We ran r2SCAN on wurtzite beryllium selenide [P63mc, hexagonal] and found that its direction-averaged hole mass mh (harmonic mean) is 0.461 m0.